Simulation summary

Within DFT (r2SCAN), H interstitial near the amorphous La₂O₃/amorphous SiO₂ interface (3.1 Å into the amorphous La2O3 from interface 1, bonded to 1 La + 1 O at charge +1, bonded to 3 La at charge -1) (remark: one site in one model; shallow levels aren't counted) is found to have a stable charge state q at E_F = E_V (amorphous La₂O₃) of 1 e and a stable defect charge for the Fermi level at the bottom of the conduction band of amorphous La₂O₃ of -1 e.